Computed values

Formula & Case & Method & Remark & Thermodynamically stable charge state q at EF = Ev of bixbyite In2O3 [e] & Ground-state defect charge q for εF at the conduction-band minimum of In2O3 (bixbyite) [e] \\
\hline
an O vacancy with added H near the interface of amorphous Al2O3 on bixbyite In2O3(001) & 4.7 Å into the bixbyite In2O3 from interface 1 & r²SCAN & one site in one model; shallow levels aren't counted; the passivant doesn't stay bonded at the defect; its depth differs with its charge & 3 & 1 \\